Calculated properties

We ran HSE06 on Mg25Sn2Te27 [Imm2] (intermediate pair configuration) and found that its minimum Sn–Sn separation is 6.489 Å.